1. KZrCl14 in P1, No. 1: hybrid DFT (HSE06) max abs(m) in Cl atomic spheres 0.42 μ_B
2. Cu(SO2)2(PF6)2 in Fdd2, No. 43: hybrid DFT (HSE06) max abs(m) in Cu atomic spheres 0.83 μ_B
3. Li4Fe3GaO8 in R-3m: hybrid DFT (HSE06) max abs(m) in Fe atomic spheres 4.04 μ_B, max abs(m) in O atomic spheres 0.33 μ_B
4. Tl2AgPdCl6 in I4/m: hybrid DFT (HSE06) max abs(m) in Pd atomic spheres 0.76 μ_B